Crystal, Symmetry, System, Method, Remark, Mean density of states in a window of roughly ±0.4 eV centred on E_F [states/eV per atom]
HfTa₂Nb₃N₆, "Pm, monoclinic", "neutral Nb antisite on the Ta site (site 2 of 2), 24-atom cell", PBE, -, 0.278
δ-WN, "P6̄m2, hexagonal", -, AM05, -, 0.525
Pd₃Zn, "P6₃/mmc, hexagonal", -, rev-vdW-DF2, doubtful, 0.856
IrPt₂NiAl₄, "Pmm2, orthorhombic", "Cd atom occupying an Al lattice site (next to 6 Al, 2 Ir and 6 Pt), 6.25% Cd", PBE, -, 0.363
NbMoSSe₃, "P3m1, trigonal", "Cl atom occupying a S lattice site (next to 3 Nb), 1 in 6", GFN1-xTB (tight binding), doubtful: it relaxed to a cell whose proportions differ from the given one's by over 8%, 0.482
Hf₃ZnN, "Cmcm, orthorhombic", -, r2SCAN, -, 0.538
W₃Mo₄, "R3m, rhombohedral", "Ta atom occupying a W lattice site (next to 4 Mo and 4 W), 1 in 12", PBEsol, -, 0.538
TaWS₃Te, "P3m1, trigonal", "Cr atom occupying a W lattice site, 1 in 4", rev-vdW-DF2, doubtful, 0.386